Computed values

At the LAK on r2SCAN geometries level, GaN (P63mc) with Mn on 2.78% of the Ga sites (1.2×10²¹ cm⁻³) (periodic array of neutral dopants, at the undoped r2SCAN lattice, site symmetry 3m, no spin-orbit coupling) (remark: not checked against measurements) shows a share of the conduction band edge on Mn of 0.5 % and a spin splitting of the conduction band edge (minority minus majority) of 0.020 eV.